DFT results

| Crystal | Method | Result |
|---|---|---|
| film of Xe(110) on SrIn2P2(0001) | r2SCAN+rVV10 with HSE06 band edges | valence band step from SrIn2P2 to Xe -3.93 eV; conduction band step from SrIn2P2 to Xe 2.04 eV |
| film of As2SO6(001) on MnF2(101) | r2SCAN+rVV10 with HSE06 band edges | valence band step from MnF2 to As2SO6 -1.34 eV; conduction band step from MnF2 to As2SO6 -0.438 eV |